orthorhombic perovskite ScSmO3 | r²SCAN (remark: with a line 99% as strong at 216 cm⁻¹) | strongest Raman line between 120 and 400 cm⁻¹ 319 cm⁻¹
Ta2SmLaO8 [C2, #5] | r²SCAN (remark: with a line 81% as strong at 319 cm⁻¹) | strongest Raman line between 120 and 400 cm⁻¹ 339 cm⁻¹
RuN3F2 [C2/m, #12] | r²SCAN+rVV10 (remark: with a line 74% as strong at 161 cm⁻¹) | strongest Raman line between 120 and 400 cm⁻¹ 124 cm⁻¹
NbAsO4 [Pna21, #33], window: 120 400 | r²SCAN (remark: with a line 83% as strong at 244 cm⁻¹) | strongest Raman line between 120 and 400 cm⁻¹ 120 cm⁻¹
alumotantite (TaAlO4) | r²SCAN (remark: with a line 98% as strong at 155 cm⁻¹) | strongest Raman line between 120 and 400 cm⁻¹ 365 cm⁻¹
AuLiGe2Cl6 [P1, #1] | r²SCAN (remark: with a line 79% as strong at 227 cm⁻¹) | strongest Raman line between 120 and 400 cm⁻¹ 220 cm⁻¹
MoO3 [P63/m, #176] | r²SCAN (remark: with a line 87% as strong at 217 cm⁻¹) | strongest Raman line between 120 and 400 cm⁻¹ 253 cm⁻¹
SnSO4 [Pnma, #62], window: 120 400 | r²SCAN | strongest Raman line between 120 and 400 cm⁻¹ 260 cm⁻¹ | scattering efficiency of the strongest Raman line between 120 and 400 cm⁻¹ 113.9 10⁻⁹ per cm and steradian | scattering efficiency of all the Raman lines between 120 and 400 cm⁻¹, longitudinal ones aside 201.7 10⁻⁹ per cm and steradian | share of the strongest Raman line between 120 and 400 cm⁻¹ in the spectrum's area 26 % | highest vibration at Γ, without the longitudinal shift 1247 cm⁻¹